Simulation summary

Crystal & Space group & Case & Theory & Remark & Result \\
\hline
amorphous InGaZnO4 with 6.9 OH per nm² & - & band of the O-C stretch of CH bonded to two C and O (mixed with the C-C stretch of CH3 bonded to C; one mode per cell) at the reacting site before the step O-AlMe(OiPr)* + H2O → O-Al(OH)(OiPr)* + CH4 (earlier: AlMe2(OiPr) monomer binds at O-H and loses Me as CH4), 1.2 nm² cell & rev-vdW-DF2 & one small patch, and a learned potential made the glass & mean length of the stretching bonds 1.464 Å \\
interstitial H near the interface of amorphous SiO2 on monolayer MoS2 & - & 0.4 Å into the monolayer MoS2 from interface 2, bonded to 1 O at charge +1, bonded to 1 S at charge -1 & r2SCAN+rVV10 & one site in one model; its depth differs with its charge; the same calculation in HSE06 missed its lab check & transition level above valence band of monolayer MoS2 (+1/0) 1.30 eV \\
amorphous oxide with a metal composition of In:Ga:Zn = 1:3:2 & - & O atom (bonded to 2 Ga and 1 Zn; 3.35 Å from the defect) at an O vacancy (charge 0; the missing O was bonded to 2 In and 1 Ga; nearest metals In at 1.3 Å, In at 1.8 Å, Ga at 2.9 Å, Zn at 3.3 Å and Zn at 3.5 Å) & r2SCAN meta-GGA & such values missed their lab check; a learned potential made the glass & quadrupole coupling C_Q of ¹⁷O 5.02 MHz; field-gradient asymmetry η 0.38 \\
amorphous In-Ga-Zn oxide (In:Ga:Zn = 2:1:3) & - & O atom (bonded to 4 In and 1 Zn; to 3 In and 1 Zn without the defect; 3.46 Å from the defect) at an O vacancy holding one H (charge -1; as H on metal; the missing O was bonded to 2 In and 2 Zn; nearest metals In at 1.4 Å, In at 2.3 Å, Zn at 2.4 Å, Zn at 3.1 Å and Zn at 3.1 Å) & r2SCAN meta-GGA & not checked against measurements; a learned potential made the glass; it may ionize in a larger cell; metals trap two of the electrons, and in HSE06 such forms are almost never as stable as charge +1; without the cell's charged background, about 0.2 eV higher per unit of positive charge; with the core hole its sign may differ & initial-state O 1s binding-energy shift (relative to its element's mean in the defect-free film) -0.25 eV; initial-state O 1s binding-energy shift (relative to the same atom without the defect) -0.19 eV \\
α-cristobalite SiO$_{2}$(101) slab with single (Q3) silanols at a coverage of 4.9 nm⁻² & - & O atom (in C4H10GaO3; bonded to 2 O) of the adsorbed product of the step O-GaEt2* + O3 → O-GaEt(CH2CH2-OOOH)* (earlier: GaEt3 binds at O-H and loses Et as C2H6), coverage 0.61 per nm² & r2SCAN ΔSCF on r2SCAN+rVV10 geometries & its lab check passed, but had no case like this; the product may have lower forms & initial-state part of the O 1s shift (relative to the substrate's own line) 2.96 eV \\
bare Ru(0001) & - & band of the symmetric C-H stretch of CH2 bonded to C and S (one mode per cell) at the reacting site after the step EtSH → SEt* + H* (EtSH dissociates at a bond to H), 1.0 nm² cell & r2SCAN+rVV10 & not checked against measurements; the product may have lower forms & infrared intensity (per cell, field normal to the surface) 0.7 km/mol \\
surface formed by adsorbing HCl on bare MgO(100) at an areal density of 8.5 nm⁻² & - & removal of one surface atom as MgCl2(g), 1.41 nm² cell & HSE06//r2SCAN+rVV10 & not checked against measurements; a rebuilt layer, which a real surface needn't reach; an upper bound & removal energy (at the easiest site found, with any ligands taken from the surface) 2.83 eV \\
bare monoclinic HfO2(-111) & - & surface O atom (bonded to H and 2 Hf; 0.1 Å above the adsorbate-free surface's top heavy atom) beside reacted benzotriazole (split into C6H4N3 (on Hf) and H (on O)), coverage 0.76 per nm² & r2SCAN on r2SCAN+rVV10 geometries & other products may be lower & Bader charge of O (ground state) -1.29 e; Bader charge of O (with the core hole, counting its charge) -0.96 e \\
the reactant complex of the gas-phase ligand exchange Ru(CH3)Cp(CO)2 + Zn(C2H5)2 → Ru(C2H5)Cp(CO)2 + Zn(C2H5)(CH3) & - & singlet & ωB97X-D3(BJ) & - & Ru-C distance (bond that the reaction breaks) 2.13 Å; Ru-C Mayer bond order (bond that the reaction breaks) 0.96; Zn-C distance (bond that the reaction breaks) 1.98 Å; Zn-C Mayer bond order (bond that the reaction breaks) 0.96; Ru-C distance (bond that the reaction forms) 4.01 Å; Ru-C Mayer bond order (bond that the reaction forms) 0.00 \\
SiO$_{2}$/Si(001) interface & - & Si dangling bond (backed by three Si, a centre of the Pb family) near the interface, 0.9 Å into the Si from interface 1, total charge 0, reaction: Si-F + H2O → Si-OH + HF & r2SCAN + harmonic transition-state theory & one path at one site in one model; the reactants have a lower arrangement; only H's modes are counted, with one too many at the saddle; no tunnelling; not checked against measurements & kinetic isotope effect on the forward rate, hydrogen over deuterium (at 125 °C) 2.4; kinetic isotope effect on the forward rate, hydrogen over deuterium (at 400 °C) 1.6 \\
diamond cubic Si & Fd-3m & Bi-Au pair (Bi$_{Si}$–Au$_{Si}$), charge +1, spin 3/2, about C3v symmetry, nucleus: Si with 4 Si at 2.35 to 2.36 Å, 5.92 Å from the atom with the most spin, mean of 6 alike & DD-PBE0 on HSE06 geometries & the ground state is unsure & net spin on the atom (in its Voronoi cell) 0.032 electrons \\
amorphous oxide with a metal composition of In:Ga:Zn = 1:1:2 & - & O atom (bonded to 2 In and 2 Zn; to 2 In and 1 Zn without the defect; 2.75 Å from the defect) at an O vacancy holding two H (charge 0; as two H on metals; the missing O was bonded to 1 In, 1 Ga and 2 Zn; nearest metals In at 2.1 Å, Zn at 2.1 Å, Zn at 2.1 Å, Ga at 2.5 Å and Zn at 3.4 Å) & r2SCAN meta-GGA & not checked against measurements; a learned potential made the glass; with the core hole its sign may differ & initial-state O 1s binding-energy shift (relative to its element's mean in the defect-free film) 0.11 eV; initial-state O 1s binding-energy shift (relative to the same atom without the defect) 0.25 eV \\
HfZrO4 & Pc & La on Zr's site next to a vacancy of O, on the O site with 1 Hf + 2 Zr neighbours at a mean 2.11 Å, net spin 1 μB at charge 0 and 0 μB at charge -1 & r2SCAN meta-GGA & such energies were too low in their lab check & vertical photoionization energy (electron release from charge -1) 1.44 eV \\
zircon-type ZrSiO$_{4}$ & - & Al-Al pair (Al$_{Si}$–Al$_{Si}$), charge -1, spin 1/2, about Cs symmetry, nucleus: Zr with 8 O at 2.08 to 2.32 Å, 2.22 Å from the atom with the most spin & PBEsol on HSE06 geometries & this charge is never the stable one; the isotropic part is numerically unsure by about 3 MHz; the isotropic part lacks core polarization & isotropic ⁹¹Zr hyperfine coupling a 5.92 MHz \\
isolated Hf adatom on clean β-Mo$_{2}$N(001) & - & - & rev-vdW-DF2 & - & distance to the nearest N atom (at its lowest site) 2.01 Å; height above the clean surface's outermost atom (at its lowest site) 1.62 Å; Bader charge (at its lowest site) 0.79 e; magnitude of its Hirshfeld spin moment (at its lowest site) 0.00 μB \\
reaction Ni(CH2CHCH2)(Cp)* → Ni(CH2CCH2)(Cp)* + H* on Si-terminated NiSi2(111) precovered with 2.6 N(CH3)2 per nm² & - & 1.15 nm² cell & rev-vdW-DF2 & this method missed its lab check on clean surfaces' barriers & activation barrier from the adsorbed reactant 1.68 eV; energy of the transition state relative to the gas-phase reactant 0.41 eV \\
amorphous oxide with a metal composition of In:Ga:Zn = 2:3:1 & - & In atom (neighbours O at 2.08, 2.09, 2.11, 2.16 and 2.29 Å; nearest metal Ga at 3.00 Å; 2.31 Å from the defect) at an O vacancy (charge +2; the missing O was bonded to 2 In and 2 Ga; nearest metals Ga at 2.1 Å, In at 2.3 Å, Ga at 2.4 Å, In at 2.7 Å and Ga at 3.3 Å) & LAK ΔSCF on r2SCAN geometries & not checked against measurements; a learned potential made the glass; without the cell's charged background, about 0.2 eV higher per unit of positive charge & core-level In 3d binding-energy shift (relative to its element's mean in the defect-free film) 0.50 eV \\
S-substituted polar orthorhombic HfO$_{2}$ (Pca2_1) with S on 6.25% of the anion sites & - & stress-free, Hf32O60S4 cell, single domain, axis 1 the long one and 3 along the polarization as counted from fluorite & r2SCAN+rVV10 & - & clamped-ion piezoelectric constant e33 0.49 C/m²; internal-strain part of the piezoelectric constant e33 -2.28 C/m²; clamped-ion elastic constant C33 410 GPa \\
Fe_6 cluster on monolayer MoTe$_{2}$ & - & unreacted with the surface & r2SCAN+rVV10 & this method missed its lab check; a larger cell may hold a lower, longer shape; the flat form isn't level & energy of the heaped or upright form less the flat-lying form -0.66 eV \\
CF2C(O)CHC(CF)O adsorbed on Al/Cu-terminated η2-CuAl(001) (axes b < c < a) & - & - & rev-vdW-DF2 & - & net Bader charge on the adsorbate -3.40 e; work function change on adsorption (one adsorbate per 1.48 nm²) 0.59 eV; highest harmonic wavenumber of the adsorbate 3070 cm-1 \\
bixbyite In2O3 & Ia-3 & Hf on In's site next to Mg on In's site, charge 0, on the In site with 6 O at 2.13 to 2.23 Å and the In site with 6 O at 2.18 Å, atom: O with 1 Hf at 2.12 Å, 2 In at 2.13 to 2.21 Å and 1 Mg at 2.20 Å, 2.1 Å from the defect & HSE06 ΔSCF on r2SCAN geometries & such values missed their lab check & core-level O 1s binding-energy shift (relative to the perfect crystal) -0.07 eV \\
reaction cyclo[CH$_{2}$CH$_{2}$CH$_{2}$CH$_{2}$CHCH]* → cyclo[CH$_{2}$CH$_{2}$CH$_{2}$CHCHCH]* + H* on Si-terminated hexagonal MoSi$_{2}$(10-11) & - & - & rev-vdW-DF2 & this method missed its lab check & activation barrier from the adsorbed reactant 1.47 eV; energy of the transition state relative to the gas-phase reactant 0.07 eV \\
aqueous-phase [Cu(H$_{2}$P$_{2}$O$_{7}$)(H$_{2}$O)$_{2}$]− & - & distorted T-shaped, singlet, ligand bound by 1 phosphoryl O, protonated at phosphoryl O ×2; ligand, in any protonation state: pyrophosphate & B3LYP-D4/C-PCM with no outer waters & - & bond length from Cu to the ligand's phosphoryl O 1.916 Å; shortest bond length from Cu to water 1.980 Å; longest bond length from Cu to water 2.311 Å \\
gas-phase adduct of Hf(CH$_{3}$O)$_{3}$(OH) with H$_{2}$O preceding protonolysis to Hf(CH$_{3}$O)$_{2}$(OH)$_{2}$ and CH$_{3}$OH & - & singlet & PW6B95-D3(BJ)//ωB97X-D3(BJ) & not checked against measurements & enthalpy at 298 K relative to the separated reactants -43.4 kJ/mol \\